First-principles data

compound; symmetry; method; result
orthorhombic intermetallic TiV2Ga3; Cmmm; DFT (r2SCAN); "abs(CQ) for V 2.42 MHz; highest pure quadrupole resonance frequency of vanadium 0.518 MHz"
hexagonal intermetallic LaMgZn2; P63/mmc; DFT (r2SCAN); "abs(CQ) for Mg 6.54 MHz; highest pure quadrupole resonance frequency of magnesium 1.96 MHz; Vzz at the Zn nucleus 0.01 ×10²¹ V/m²"
Cs3LuSb2O6; P-3m1; DFT (r2SCAN); "abs(CQ) for Sb 378 MHz; highest pure quadrupole resonance frequency of antimony 113 MHz; Vzz at the O nucleus 8.74 ×10²¹ V/m²; asymmetry parameter η of the O EFG tensor 0.02; abs(CQ) for O 5.41 MHz; highest pure quadrupole resonance frequency of oxygen 1.62 MHz"
tetragonal strontium cobalt iridium germanide SrCoIrGe2; I-4m2; DFT (r2SCAN); "abs(CQ) for Co 38.8 MHz; highest pure quadrupole resonance frequency of cobalt 8.31 MHz; Vzz at the Ge nucleus 7.05 ×10²¹ V/m²; asymmetry parameter η of the Ge EFG tensor 0.46; abs(CQ) for Ge 33.4 MHz; highest pure quadrupole resonance frequency of germanium 5.48 MHz"
Zn2InCr3S8; R-3m; DFT (r2SCAN); "abs(CQ) for In 30.0 MHz; highest pure quadrupole resonance frequency of indium 5.00 MHz; Vzz at the Cr nucleus 1.41 ×10²¹ V/m²; asymmetry parameter η of the Cr EFG tensor 0.21; abs(CQ) for Cr 5.10 MHz; highest pure quadrupole resonance frequency of chromium 2.57 MHz"
CuHfSnS4; Imma; DFT (r2SCAN); "abs(CQ) for Hf 658 MHz; highest pure quadrupole resonance frequency of hafnium 139 MHz; Vzz at the Sn nucleus 2.63 ×10²¹ V/m²; asymmetry parameter η of the Sn EFG tensor 0.31"
orthorhombic ZrAsTe; Immm; DFT (r2SCAN); "abs(CQ) for As 155 MHz; highest pure quadrupole resonance frequency of arsenic 77.7 MHz; Vzz at the Te nucleus 8.45 ×10²¹ V/m²; asymmetry parameter η of the Te EFG tensor 0.20"
Cs2KBi2Br9; P-3m1; r²SCAN+rVV10; "abs(CQ) for K 0.124 MHz; highest pure quadrupole resonance frequency of potassium 0.062 MHz; Vzz at the Bi nucleus -2.15 ×10²¹ V/m²; asymmetry parameter η of the Bi EFG tensor 0.00; abs(CQ) for Bi 21.9 MHz; highest pure quadrupole resonance frequency of bismuth 3.65 MHz"